With DFT-r2SCAN, we obtain for Cu3Au2Ga2 (C2/m) a computed band gap Eg of 0.00 eV.